## Tl2MnCrF7 [Imma]
PBE+U results
total magnetic moment per atom: 0.73 μB per atom

## Fe2CoNi [P4/mmm]
GGA-PBEsol results
total magnetic moment per atom: 1.94 μB per atom